Computed values

Formula & Case & Functional & Result \\
\hline
fifth intermediate in the aqueous cleavage of the Si-N bond of Si(NH2)3-NHSiF3 (a cluster model of silicon nitride) by HF with H3O⁺ & 3 further explicit waters, etchant at 1 mol/L, its parts already together, associative path; at this point: adduct & ωB97M-V/SMD//B3LYP-D4 & Si-N Wiberg bond order (bond to the leaving group) 0.40; net atomic charge of the silicon centre from intrinsic atomic orbitals 1.78 e; IAO atomic charge on the departing N atom -1.00 e \\
the first transition state in the aqueous cleavage of the Si-N bond of Si(OH)2-NH in the ring Si(OH)2NH(SiH2NH)3 (a cluster model of silicon nitride) by H3PO4 & 3 further explicit waters, etchant at 1 mol/L, associative path; at this point: Si-O forms & ωB97M-V/SMD//B3LYP-D4 & Si-N Wiberg bond order (bond to the leaving group) 0.51; net atomic charge of the silicon centre from intrinsic atomic orbitals 1.84 e; IAO atomic charge on the departing N atom -0.94 e; forming-bond Si–O Wiberg index 0.15 \\
the first transition state in the aqueous cleavage of the Si-N bond of SiH3-NHSiH3 (a cluster model of hydrogen-rich nitride or polysilazane) by water & 3 further explicit waters, in pure water, associative path; at this point: Si-O forms and 4 H transfers & ωB97M-V/SMD//B3LYP-D4 & Si-N Wiberg bond order (bond to the leaving group) 0.50; net atomic charge of the silicon centre from intrinsic atomic orbitals 0.92 e; IAO atomic charge on the departing N atom -0.97 e; forming-bond Si–O Wiberg index 0.32 \\
third transition state in the aqueous cleavage of the Si-N bond of Si(OSiH3)(NH2)2-NHSiH3 (a cluster model of silicon oxynitride) by HF & 3 further explicit waters, etchant at 1 mol/L, associative path; at this point: H transfer & ωB97M-V/SMD//B3LYP-D4 & Si-N Wiberg bond order (bond to the leaving group) 0.52; net atomic charge of the silicon centre from intrinsic atomic orbitals 1.80 e; IAO atomic charge on the departing N atom -1.01 e \\
first activated complex formed as HF breaks the Si–N bond of Si(NH2)(OH)2–NHSiH3 (a cluster mimicking silicon nitride) in aqueous medium & 3 further explicit waters, etchant at 1 mol/L, associative path; at this point: Si-F forms & ωB97M-V/SMD//B3LYP-D4 & Si-N Wiberg bond order (bond to the leaving group) 0.83; net atomic charge of the silicon centre from intrinsic atomic orbitals 1.87 e; IAO atomic charge on the departing N atom -1.19 e; forming-bond Si–F Wiberg index 0.13 \\
the first intermediate in the aqueous cleavage of the Si-N bond of Si(OPO(OH)2)(OH)2-NHSiH3 (a cluster model of nitride in phosphoric acid) by acid hydrolysis with H3O⁺ & 3 further explicit waters, etchant at 1 mol/L, associative path; at this point: adduct & ωB97M-V/SMD//B3LYP-D4 & Si-N Wiberg bond order (bond to the leaving group) 0.47; net atomic charge of the silicon centre from intrinsic atomic orbitals 1.88 e; IAO atomic charge on the departing N atom -0.94 e \\
second transition state in the aqueous cleavage of the Si-N bond of Si(NHSiH3)2F-NHSiH3 (a cluster model of silicon nitride) by HF with H3O⁺ & 3 further explicit waters, etchant at 1 mol/L, its parts already together, associative path; at this point: H transfer & ωB97M-V/SMD//B3LYP-D4 & Si-N Wiberg bond order (bond to the leaving group) 0.83; net atomic charge of the silicon centre from intrinsic atomic orbitals 1.84 e; IAO atomic charge on the departing N atom -1.16 e \\
the first intermediate in the aqueous cleavage of the Si-N bond of Si(NH2)3-NHSiH3 (a cluster model of silicon nitride) by H3PO4 with H3O⁺ & 3 further explicit waters, etchant at 1 mol/L, its parts already together, associative path; at this point: adduct & ωB97M-V/SMD//B3LYP-D4 & Si-N Wiberg bond order (bond to the leaving group) 0.81; net atomic charge of the silicon centre from intrinsic atomic orbitals 1.74 e; IAO atomic charge on the departing N atom -1.18 e; Wiberg bond index of the newly formed Si–O bond 0.60 \\
the first transition state in the aqueous cleavage of the Si-N bond of Si(NH2)3-NHSiH3 (a cluster model of silicon nitride) by HO2⁻ (keeping its O-O bond) & 3 further explicit waters, etchant at 1 mol/L, associative path; at this point: Si-O forms & ωB97M-V/SMD//B3LYP-D4 & Si-N Wiberg bond order (bond to the leaving group) 0.76; net atomic charge of the silicon centre from intrinsic atomic orbitals 1.71 e; IAO atomic charge on the departing N atom -1.18 e; forming-bond Si–O Wiberg index 0.17 \\
the second intermediate in the aqueous cleavage of the Si-N bond of Si(NHSiH3)2F-NHSiH3 (a cluster model of silicon nitride) by water (helped by HF) & 3 further explicit waters, etchant at 1 mol/L, associative path; at this point: adduct & ωB97M-V/SMD//B3LYP-D4 & Si-N Wiberg bond order (bond to the leaving group) 0.76; net atomic charge of the silicon centre from intrinsic atomic orbitals 1.79 e; IAO atomic charge on the departing N atom -1.18 e; Wiberg bond index of the newly formed Si–O bond 0.72 \\
fifth intermediate in the aqueous cleavage of the Si-N bond of Si(NH2)3-NHSiH3 (a cluster model of silicon nitride) by HF with HCl & 3 further explicit waters, etchant at 1 mol/L, its parts already together, associative path; at this point: adduct & ωB97M-V/SMD//B3LYP-D4 & Si-N Wiberg bond order (bond to the leaving group) 0.45; net atomic charge of the silicon centre from intrinsic atomic orbitals 1.77 e; IAO atomic charge on the departing N atom -0.93 e \\
third transition state in the aqueous cleavage of the Si-N bond of Si(NH2)3-NH2 (a cluster model of silicon nitride) by two HF & 3 further explicit waters, etchant at 1 mol/L, its parts already together, associative path; at this point: Si-N breaks & ωB97M-V/SMD//B3LYP-D4 & Si-N Wiberg bond order (bond to the leaving group) 0.06; net atomic charge of the silicon centre from intrinsic atomic orbitals 1.89 e; IAO atomic charge on the departing N atom -0.87 e \\
second intermediate in the aqueous cleavage of the Si-N bond of Si(OSiH3)2(NH2)-NHSiH3 (a cluster model of silicon oxynitride) by acid hydrolysis with H3O⁺ & 3 further explicit waters, etchant at 1 mol/L, associative path; at this point: adduct & ωB97M-V/SMD//B3LYP-D4 & Si-N Wiberg bond order (bond to the leaving group) 0.79; net atomic charge of the silicon centre from intrinsic atomic orbitals 1.80 e; IAO atomic charge on the departing N atom -1.17 e \\
the first intermediate in the aqueous cleavage of the Si-N bond of Si(NH2)2F-NHSiH3 (a cluster model of silicon nitride) by F⁻ & 4 further explicit waters, etchant at 1 mol/L, associative path; at this point: adduct & ωB97M-V/SMD//B3LYP-D4 & Si-N Wiberg bond order (bond to the leaving group) 0.70; net atomic charge of the silicon centre from intrinsic atomic orbitals 1.77 e; IAO atomic charge on the departing N atom -1.17 e; Wiberg bond index of the newly formed Si–O bond 0.44 \\
third intermediate in the aqueous cleavage of the Si-N bond of Si(NH2)3-NHSi(CH3)3 (a cluster model of SiCN) by H3PO4 & 3 further explicit waters, etchant at 1 mol/L, associative path; at this point: adduct & ωB97M-V/SMD//B3LYP-D4 & Si-N Wiberg bond order (bond to the leaving group) 0.56; net atomic charge of the silicon centre from intrinsic atomic orbitals 1.75 e; IAO atomic charge on the departing N atom -0.96 e; Wiberg bond index of the newly formed Si–O bond 0.76 \\
third transition state in the aqueous cleavage of the Si-N bond of SiF3-NHSiH3 (a cluster model of silicon nitride) by water (helped by H2PO4⁻) & 3 further explicit waters, etchant at 1 mol/L, associative path; at this point: Si-O forms & ωB97M-V/SMD//B3LYP-D4 & Si-N Wiberg bond order (bond to the leaving group) 0.47; net atomic charge of the silicon centre from intrinsic atomic orbitals 1.98 e; IAO atomic charge on the departing N atom -0.94 e; forming-bond Si–O Wiberg index 0.09 \\
sixth intermediate in the aqueous cleavage of the Si-N bond of Si(NH2)2F-NHSiH3 (a cluster model of silicon nitride) by water (helped by HF) & 3 further explicit waters, etchant at 1 mol/L, associative path; at this point: adduct & ωB97M-V/SMD//B3LYP-D4 & Si-N Wiberg bond order (bond to the leaving group) 0.45; net atomic charge of the silicon centre from intrinsic atomic orbitals 1.82 e; IAO atomic charge on the departing N atom -0.94 e \\
sixth intermediate in the aqueous cleavage of the Si-N bond of Si(NHSiH3)F2-NHSiH3 (a cluster model of silicon nitride) by water (helped by H3PO4) & 3 further explicit waters, etchant at 1 mol/L, associative path; at this point: adduct & ωB97M-V/SMD//B3LYP-D4 & Si-N Wiberg bond order (bond to the leaving group) 0.48; net atomic charge of the silicon centre from intrinsic atomic orbitals 1.93 e; IAO atomic charge on the departing N atom -0.93 e; Wiberg bond index of the newly formed Si–O bond 0.79 \\
fourth transition state in the aqueous cleavage of the Si-N bond of Si(NH2)F2-N(SiH3)2 (a cluster model of silicon nitride) by H3PO4 & 3 further explicit waters, etchant at 1 mol/L, associative path; at this point: H transfer & ωB97M-V/SMD//B3LYP-D4 & Si-N Wiberg bond order (bond to the leaving group) 0.55; net atomic charge of the silicon centre from intrinsic atomic orbitals 1.86 e; IAO atomic charge on the departing N atom -1.23 e \\
first activated complex formed as HF breaks the Si–N bond of Si(OH)3–N(SiH3)2 (a cluster mimicking silicon nitride) in aqueous medium & 3 further explicit waters, etchant at 1 mol/L, associative path; at this point: Si-F forms and 2 H transfers & ωB97M-V/SMD//B3LYP-D4 & Si-N Wiberg bond order (bond to the leaving group) 0.71; net atomic charge of the silicon centre from intrinsic atomic orbitals 1.86 e; IAO atomic charge on the departing N atom -1.33 e; forming-bond Si–F Wiberg index 0.26 \\
second intermediate species in hydrolytic Si–N bond scission aided by H3PO4 in Si(NH2)3-NHSiH3 (a molecular model of silicon nitride) in aqueous medium & 3 further explicit waters, etchant at 1 mol/L, associative path; at this point: adduct & ωB97M-V/SMD//B3LYP-D4 & Si-N Wiberg bond order (bond to the leaving group) 0.80; net atomic charge of the silicon centre from intrinsic atomic orbitals 1.74 e; IAO atomic charge on the departing N atom -1.18 e; Wiberg bond index of the newly formed Si–O bond 0.41 \\
intermediate IM1 of aqueous-phase Si–N cleavage by HF in the Si3N4 model cluster Si(NH2)3-NHSi(OH)3 & 3 further explicit waters, etchant at 1 mol/L, associative path; at this point: adduct & ωB97M-V/SMD//B3LYP-D4 & Si-N Wiberg bond order (bond to the leaving group) 0.73; net atomic charge of the silicon centre from intrinsic atomic orbitals 1.78 e; IAO atomic charge on the departing N atom -1.21 e; Wiberg bond index of the newly formed Si–F bond 0.48 \\
sixth transition state in the aqueous cleavage of the Si-N bond of Si(NH2)3-N(SiH3)2 (a cluster model of silicon nitride) by H3PO4 with H3O⁺ & 3 further explicit waters, etchant at 1 mol/L, its parts already together, associative path; at this point: Si-N breaks & ωB97M-V/SMD//B3LYP-D4 & Si-N Wiberg bond order (bond to the leaving group) 0.12; net atomic charge of the silicon centre from intrinsic atomic orbitals 1.79 e; IAO atomic charge on the departing N atom -1.17 e \\
TS3 for Si–N cleavage in Si(NH2)3-NHSi(NH2)3 (Si3N4 cluster model) by HF in water & 3 further explicit waters, etchant at 1 mol/L, associative path; at this point: H transfer & ωB97M-V/SMD//B3LYP-D4 & Si-N Wiberg bond order (bond to the leaving group) 0.48; net atomic charge of the silicon centre from intrinsic atomic orbitals 1.75 e; IAO atomic charge on the departing N atom -0.95 e \\
second intermediate formed during Si–N scission of Si(NH2)2(OH)-NH2 (Si3N4 cluster model) by aqueous H3PO4 & 3 further explicit waters, etchant at 1 mol/L, associative path; at this point: adduct & ωB97M-V/SMD//B3LYP-D4 & Si-N Wiberg bond order (bond to the leaving group) 0.46; net atomic charge of the silicon centre from intrinsic atomic orbitals 1.80 e; IAO atomic charge on the departing N atom -0.77 e \\
second transition state in the aqueous cleavage of the Si-N bond of Si(SiH3)(NH2)2-NHSiH3 (a cluster model of silicon-rich nitride) by HF with H3O⁺ & 3 further explicit waters, etchant at 1 mol/L, its parts already together, associative path; at this point: Si-O forms & ωB97M-V/SMD//B3LYP-D4 & Si-N Wiberg bond order (bond to the leaving group) 0.76; net atomic charge of the silicon centre from intrinsic atomic orbitals 1.39 e; IAO atomic charge on the departing N atom -1.17 e; forming-bond Si–O Wiberg index 0.20 \\
second intermediate in the aqueous cleavage of the Si-N bond of Si(CH3)(NH2)2-NHSiH3 (a cluster model of SiCN) by water (helped by H3PO4) & 3 further explicit waters, etchant at 1 mol/L, associative path; at this point: adduct & ωB97M-V/SMD//B3LYP-D4 & Si-N Wiberg bond order (bond to the leaving group) 0.75; net atomic charge of the silicon centre from intrinsic atomic orbitals 1.67 e; IAO atomic charge on the departing N atom -1.16 e; Wiberg bond index of the newly formed Si–O bond 0.73 \\
fourth transition state in the aqueous cleavage of the Si-N bond of Si(NH2)2-NH in the ring Si(NH2)2NH(SiH2NH) (a cluster model of silicon nitride) by acid hydrolysis with H3O⁺ & 3 further explicit waters, etchant at 1 mol/L, associative path; at this point: 2 H transfers & ωB97M-V/SMD//B3LYP-D4 & Si-N Wiberg bond order (bond to the leaving group) 0.51; net atomic charge of the silicon centre from intrinsic atomic orbitals 1.75 e; IAO atomic charge on the departing N atom -1.05 e \\
TS1 for Si–N bond cleavage in Si(CH3)2(NH2)-NHSiH3 (SiCN cluster model) by aqueous OH⁻ & 3 further explicit waters, etchant at 1 mol/L, associative path; at this point: Si-O forms & ωB97M-V/SMD//B3LYP-D4 & Si-N Wiberg bond order (bond to the leaving group) 0.76; net atomic charge of the silicon centre from intrinsic atomic orbitals 1.56 e; IAO atomic charge on the departing N atom -1.16 e; forming-bond Si–O Wiberg index 0.24 \\
the second transition state in the aqueous cleavage of the Si-N bond of Si(NHSiH3)2(OH)-NHSiH3 (a cluster model of silicon nitride) by H2PO4⁻ & 3 further explicit waters, etchant at 1 mol/L, associative path; at this point: Si-N breaks & ωB97M-V/SMD//B3LYP-D4 & Si-N Wiberg bond order (bond to the leaving group) 0.14; net atomic charge of the silicon centre from intrinsic atomic orbitals 1.79 e; IAO atomic charge on the departing N atom -0.98 e \\
the second transition state in the aqueous cleavage of the Si-N bond of Si(OH)3-NHSi(CH3)3 (a cluster model of SiCN) by F⁻ & 3 further explicit waters, etchant at 1 mol/L, associative path; at this point: H transfer & ωB97M-V/SMD//B3LYP-D4 & Si-N Wiberg bond order (bond to the leaving group) 0.53; net atomic charge of the silicon centre from intrinsic atomic orbitals 1.86 e; IAO atomic charge on the departing N atom -1.05 e \\
intermediate 1 for Si-N scission in Si(NH2)3-NHSi(OH)3 (Si3N4 cluster model) by aqueous HF2⁻ & 3 further explicit waters, etchant at 1 mol/L, associative path; at this point: adduct & ωB97M-V/SMD//B3LYP-D4 & Si-N Wiberg bond order (bond to the leaving group) 0.74; net atomic charge of the silicon centre from intrinsic atomic orbitals 1.77 e; IAO atomic charge on the departing N atom -1.21 e; Wiberg bond index of the newly formed Si–F bond 0.47 \\